{"formula": "a free-standing (001) film of 6 cation layers cut from polar orthorhombic (Pca21) HfO2", "case": "polar axis c, 1×2 cell, with 1 × (F⁻ added on the positive face and O replaced by F on the negative face) per 52 Å² cell", "xc": "r2SCAN+rVV10", "remark": "not checked against measurements", "mean bond length of O bound to 4 cations (at the polarization's positive face) [Å]": 2.25, "mean Bader charge of O bound to 4 cations (at the polarization's positive face) [e]": -1.37}